First-principles data

When a neutral Sb-on-Ni antisite (Sb_Ni) in orthorhombic NiSbAs [Pmn2_1, no. 31] (24-atom cell) is calculated with PBEsol, the density of states within about 0.4 eV of the Fermi energy is 0.405 states/eV per atom.
When Nb substituting for V in Ni3V2O8 [Cmce] (1 in 4) is calculated with PBEsol+U, the net spin magnetic moment per cell is 12 μ_B and the maximum atom-resolved spin moment is 1.781 μ_B.
We ran HSE06 on Sn replacing Sb (Sn_Sb) in hexagonal Ba3Sb2P [P-62m, no. 189] (25% Sn) and found that its net spin magnetic moment per cell is 1 μ_B and its maximum atom-resolved spin moment is 0.237 μ_B.
We ran HISS on a two-dimensional (2D) nanosheet of monoclinic ordered MoS1.2Se0.8 [Cm, no. 8] (1 layer) and found that its computed electronic band gap is 2.07 eV.
We ran r2SCAN+rVV10 on a two-dimensional (2D) nanosheet of orthorhombic SnSe [Pnma, no. 62] (3 layers) and found that its harmonic average of the effective mass of holes over crystal directions is 0.209 m0.
We ran r²SCAN on tetragonal Zr5MnSb2(101) [I4/mcm, no. 140] (12.2 Å film) and found that its magnetization M is 0.16 Bohr magnetons per atom.
We ran r²SCAN on rhombohedral ordered Hg0.25Zn0.75Se0.5Te0.5 [R3m, no. 160] and found that its lattice parameter a is 4.237 angstrom and its c is 42.02 angstrom.
We ran vdW-DF-C09 on a slab model of the (100) surface of CaY2Zn2 (about 12 Å thick (on the ordered crystal's own axes)) and found that its density of states within about 0.2 eV of the Fermi energy is 1.121 states/eV per atom.
We ran HSE06 on As replacing Fe (As_Fe) in L12 Fe3Pt [Pm-3m, no. 221] (1 in 24) (remark: doubtful: the cells may differ in a second way, such as a distortion that only some of them made, so their differences needn't come from the stated change) and found that its density of states within about 0.4 eV of the Fermi energy is 0.365 states/eV per atom, its spin polarisation near the Fermi level is -39.98 %, its net spin magnetic moment per cell is 76.13 μ_B and its maximum atom-resolved spin moment is 3.487 μ_B.
When a neutral Ga-on-Al antisite (Ga_Al) (site 2 of 2) in tetragonal ordered Ga0.25Al0.75As [I-42m, no. 121] (32-atom cell, from the pure elements) is calculated with r²SCAN, the formation energy is 0.36 eV.
We ran PBEsol on orthorhombic Sc8TaSbS4 [Amm2, no. 38] and found that its E_f is -1.22 eV atom⁻¹.
When tetragonal MnGa3 [P4_2/mnm, no. 136] is calculated with MACE-MPA-0 (machine-learned potential), the Hill-averaged shear modulus GH is 44.09 GPa, the Young's modulus (Voigt–Reuss–Hill average) is 112.8 GPa, the c11 is 125.2 GPa, the c12 is 52.37 GPa, the c13 is 70.53 GPa and the c33 is 131.1 GPa.
We ran PBEsol on In6NSb3As2 [Cm] and found that its density of states within about 0.4 eV of the Fermi energy is 0.142 states/eV per atom.
When the (11-20) surface of hexagonal Gd2O2S [P-3m1] (7.6 Å film) is calculated with HSE06, the ionisation energy is 4.97 eV.
We ran HISS on a slab model of the (10-11) surface of Fr2BiF6 (about 8 Å thick (on the ordered crystal's own axes), with Br for the outermost F) (remark: doubtful) and found that its work function Φ is 6.82 eV.
We ran optPBE-vdW on orthorhombic Hf2ZrCN2(100) [Immm, no. 71] (9.7 Å film) and found that its work function Φ is 3.42 eV.
We ran HSE06 on Zn replacing Pd (Zn_Pd) (site 1 of 2) in TiAl3-type TaPd3 (1 in 27) and found that its substitution energy E_sub is 0.49 eV.
When the (11-20) surface of NaYSSe [R3m] (4.0 Å film) is calculated with HSE06, the surface energy per unit area is 0.62 J/m².
We ran r²SCAN on Ni2AuZn [P4/mmm] and found that its density of states within about 0.4 eV of the Fermi energy is 0.723 states/eV per atom, its spin polarisation near the Fermi level is -57.56 %, its Hill-averaged shear modulus GH is 67.82 GPa, its Young's modulus (Voigt–Reuss–Hill average) is 180.5 GPa, its c11 is 236.6 GPa and its c12 is 140.5 GPa.
When K replacing Sr (K_Sr) in monoclinic SrCa2YPt [P2/m, no. 10] (1 in 6) is calculated with r²SCAN (remark: doubtful: it includes the strain energy of another functional's geometry), the substitution energy E_sub is 0.43 eV.
When a neutral Mn vacancy (V_Mn) in tetragonal MnAgAl2 [P4/mmm, no. 123] (32-atom cell, from the pure elements) is calculated with HSE06 (remark: doubtful: it includes the strain energy of another functional's geometry), the formation energy is 1.05 eV.
We ran WC on orthorhombic KTl2AgH4 [Imm2, no. 44] and found that its computed electronic band gap is 0.24 eV.
When the (11-20) surface of Si3CGe2 [P3m1] (7.3 Å film) is calculated with LDA, the work function Φ is 4.90 eV.
When monoclinic SrCa4Ag2 [P2_1/m, no. 11] is calculated with PET-OMat-S (machine-learned potential) (remark: without LO-TO splitting), the highest-frequency Γ mode without LO–TO splitting is 221 cm-1.
When the (110) surface of PdAl2 [Fm-3m] (18.7 Å film) is calculated with PBEsol, the surface energy per unit area is 1.43 J/m².
When orthorhombic In2BiTe(001) [Cmcm, no. 63] (6.1 Å film) is calculated with r2SCAN+D4 (remark: doubtful), the density of states within about 0.2 eV of the Fermi energy is 0.455 states/eV per atom.
When tetragonal SrAu2ZnGa(100) [I-4m2, no. 119] (12.9 Å film) is calculated with TASK, the density of states within about 0.2 eV of the Fermi energy is 0.374 states/eV per atom.
When tetragonal Bi2CuO4(100) [I4/mmm, no. 139] (7.8 Å film) is calculated with HSE06, the density of states within about 0.2 eV of the Fermi energy is 0.259 states/eV per atom.
When a neutral Bi vacancy (V_Bi) in monoclinic SrAgBiSe3 [P2_1/m, no. 11] (24-atom cell, from the pure elements) is calculated with PET-MAD-S 1.6 (machine-learned potential), the formation energy is 3.36 eV.
We ran r2SCAN+D4+SOC on Mg replacing In (Mg_In) in rhombohedral Ag5In [R32, no. 155] (1 in 4) (remark: doubtful) and found that its density of states within about 0.4 eV of the Fermi energy is 0.248 states/eV per atom.
We ran rev-vdW-DF2 on the (100) surface of InGaPSb [Pmm2] (18.9 Å film) and found that its computed electronic band gap is 0.22 eV.
When the neutral H interstitial (H_i) in hexagonal ZrTa2AlC2 [P6_3/mmc, no. 194] (48-atom cell) is calculated with r2SCAN+D3(BJ)-ATM (remark: doubtful: the average over energy may be far from the value at the Fermi level itself, and can even change the other way), the density of states within about 0.4 eV of the Fermi energy is 0.259 states/eV per atom.